Computed values

[r2SCAN meta-GGA] ZrAl2SrO6 in No. 2: net magnetization = 0.00 μ_B/atom
[r²SCAN+rVV10] VIn2AsSe6 in No. 13 (remark: the magnetic order is undecided): net magnetization = 0.27 μ_B/atom
[r²SCAN+rVV10] LiInPo2 in I-42d: net magnetization = 0.00 μ_B/atom
[r2SCAN meta-GGA] GaFe2Rb3O6 in No. 17: net magnetization = 0.00 μ_B/atom
[r2SCAN meta-GGA] Ti2LaN3 in No. 139: net magnetization = 0.00 μ_B/atom
[r²SCAN+rVV10] ScSiBi4 in No. 147: net magnetization = 0.00 μ_B/atom
[HSE06 hybrid DFT] NbGa2O5 in No. 9: net magnetization = 0.00 μ_B/atom
[r²SCAN+U] W2NbCr4O14 in No. 102: net magnetization = 0.00 μ_B/atom
[r2SCAN meta-GGA] Co2Al3Si in P4/nmm: net magnetization = 0.00 μ_B/atom
[r2SCAN meta-GGA] Ba3ScRhBi4 in Cm: net magnetization = 0.00 μ_B/atom
[r2SCAN meta-GGA] ThBa2GeO6 in No. 194: net magnetization = 0.00 μ_B/atom
[r²SCAN+rVV10] AlO(NO3) in Cmme: net magnetization = 0.00 μ_B/atom
[r2SCAN meta-GGA] Au2Si3Bi in No. 1: net magnetization = 0.00 μ_B/atom
[r²SCAN+D4] Sb2Po2S in R-3m: net magnetization = 0.00 μ_B/atom
[r2SCAN meta-GGA] Cu5Zr3 in No. 123 (remark: the magnetic order is undecided): net magnetization = 0.00 μ_B/atom
[r²SCAN+rVV10] Fe7Nb4Si in No. 164: net magnetization = 0.00 μ_B/atom
[r2SCAN meta-GGA] Sr2Bi3RuO12 in C2/m: net magnetization = 0.00 μ_B/atom
[r2SCAN meta-GGA] Fe4BaAs4 in No. 25: net magnetization = 0.00 μ_B/atom
[r²SCAN+rVV10] Fr2RaSrBi2 in Pmc21: net magnetization = 0.00 μ_B/atom
[r2SCAN meta-GGA] AlMn4Ti4 in No. 148 (remark: the magnetic order is undecided): net magnetization = 0.64 μ_B/atom
[r2SCAN meta-GGA] InMg3Sr in No. 186: net magnetization = 0.00 μ_B/atom
[r²SCAN+rVV10] Ga2PtSiS6 in No. 81: net magnetization = 0.00 μ_B/atom
[r2SCAN meta-GGA] NbGaO3 in No. 14: net magnetization = 0.00 μ_B/atom
[r²SCAN+rVV10] TiCuSbS4 in No. 74: net magnetization = 0.00 μ_B/atom
[r2SCAN meta-GGA] VCeSe3 in No. 63: net magnetization = 0.60 μ_B/atom
[r2SCAN meta-GGA] K3Na2Sr3Nb4Mo4O24 in C2 (remark: the magnetic order is undecided): net magnetization = 0.03 μ_B/atom
[r²SCAN+rVV10] PdFe2S4 in No. 65: net magnetization = 0.13 μ_B/atom
[r2SCAN meta-GGA] ordered Mg0.25Zn0.75S in No. 115: net magnetization = 0.00 μ_B/atom
[r2SCAN meta-GGA] Cu2Eu3Se4 in No. 58: net magnetization = 2.33 μ_B/atom
[r2SCAN meta-GGA] GaInFeYN4 in No. 29: net magnetization = 0.00 μ_B/atom
[r²SCAN+rVV10] Bi2B9S9 in No. 2: net magnetization = 0.00 μ_B/atom
[r2SCAN meta-GGA] Al2Ga4Au3 in No. 71: net magnetization = 0.00 μ_B/atom